DFT results

Crystal & Symmetry & System & Theory & Remark & DMFT Seebeck coefficient at 600 K [μV/K] \\
\hline
Ni9Fe2Sb & P-3m1 & double counting: fixed, bands: r2scan, kelvin: 600 & r²SCAN+DMFT at 600 K with a fixed double counting, paramagnetic, with an assumed rate for phonons & sensitive to the assumed scattering & 15.4 \\